optB88-vdW//rev-vdW-DF2 gives the reaction Ru(EtCp)2* → Ru(cyclo[C(CHCH3)CHCHCHCH])(EtCp)* + H* on Ru(10-11) (remark: the same calculation in rev-vdW-DF2 missed its lab check) an energy barrier for the surface reaction from the adsorbed initial state of 0.51 eV and a saddle-point energy with respect to the gaseous reactant of -1.09 eV. RPBE//rev-vdW-DF2 predicts that *C2H5 → *CH3CH + *H over Mo(110) has an energy barrier for the surface reaction from the adsorbed initial state of 0.63 eV.